At the r2SCAN meta-GGA level, the (010) La2RhGa surface [P21/m, monoclinic] (t_film = 7.8 Å) shows a surface energy of 0.9 J/m^2.

According to PBEsol+D3, the (100) CsCuF3 surface [P4/mbm, tetragonal] (t_film = 12.9 Å) (remark: doubtful: it includes the strain energy of another functional's geometry) has a surface energy of 0.4 J/m^2.

At the EAM (force field) level, the (110) PdAu4Ag4 surface [I4/mmm, tetragonal] (t_film = 12.2 Å) shows a surface energy of 0.9 J/m^2.

At the SOGGA level, the (110) ScPtNiSn surface [F-43m, cubic] (t_film = 9.0 Å) (remark: doubtful: it includes the strain energy of another functional's geometry) shows a surface energy of 1.4 J/m^2.

At the LDA (VWN) level, the (001) ZrCrB surface [P4/nmm, tetragonal] (t_film = 20.1 Å) (remark: doubtful: it includes the strain energy of another functional's geometry) shows a surface energy of 2.0 J/m^2.

At the HSE06 hybrid DFT level, the (110) Zr3ZnIn2 surface [P4/mmm, tetragonal] (t_film = 6.5 Å) (remark: doubtful: it includes the strain energy of another functional's geometry) shows a surface energy of 1.5 J/m^2.

At the HSE06 hybrid DFT level, the (110) surface of MgIrAgIn [F-43m] (6.8 Å film) (remark: doubtful: it includes the strain energy of another functional's geometry) shows a surface energy of 1.1 J/m^2.

At the sX-LDA level, the (010) IrAl3 surface [Pnma, orthorhombic] (t_film = 11.5 Å) (remark: doubtful: it includes the strain energy of another functional's geometry) shows a surface energy of 1.7 J/m^2.

According to DFT-LDA, the (001) surface of Au2Al [I41/amd] (22.8 Å film) (remark: doubtful: it includes the strain energy of another functional's geometry) has a surface energy of 0.8 J/m^2.

At the r2SCAN meta-GGA level, the (10-10) Zr2PdAl3 surface [P63/mmc, hexagonal] (t_film = 4.6 Å) shows a surface energy of 1.8 J/m^2.

According to HISS+SOC, the (100) Cs2RuO2Cl4 surface [I4/mmm, tetragonal] (t_film = 14.5 Å) (remark: doubtful: it includes the strain energy of another functional's geometry) has a surface energy of 0.1 J/m^2.

At the DFT (PBEsol) level, the (110) surface of Fe5Sb4 [I4/m] (6.5 Å film) shows a surface energy of 0.6 J/m^2.

At the DFT-LDA level, the (111) surface of vacancy-ordered double perovskite Rb2ZrCl6 [Fm-3m] (5.8 Å film) (remark: doubtful: it includes the strain energy of another functional's geometry) shows a surface energy of 0.2 J/m^2.

At the DFT (PBEsol) level, the (11-20) Hf4C2AsTe surface [P-6m2, hexagonal] (t_film = 8.6 Å) shows a surface energy of 2.1 J/m^2.

According to MS-PBEl, the (0001) RhCo3 surface [P63/mmc, hexagonal] (t_film = 8.1 Å) (remark: doubtful: it includes the strain energy of another functional's geometry) has a surface energy of 2.0 J/m^2.

At the mBEEF level, the (001) ZrNbSb surface [I4/mmm, tetragonal] (t_film = 14.9 Å) (remark: doubtful: it includes the strain energy of another functional's geometry) shows a surface energy of 1.0 J/m^2.